Simulation summary

Crystal; Case; Theory; Remark; C–H distance of the forming or breaking bond in the activated complex [Å]; H–W distance of the forming or breaking bond in the activated complex [Å]; C–W distance of the forming or breaking bond in the activated complex [Å]
bare W(110); "reaction Hf(NEtMe)4 → C12H31HfN4* + H* (by C-H scission; Hf(NEtMe)4 = tetrakis(ethylmethylamido)hafnium) at a full inhibitor layer of (dimethylamino)trimethylsilane (bound by SiMe3(NMe2) → SiC5H14N* + ½ H2; 2.0 per nm²), 1.48 nm² cell"; r2SCAN+rVV10; the inhibitors move aside, over an unknown barrier; 1.48; 1.82; 2.41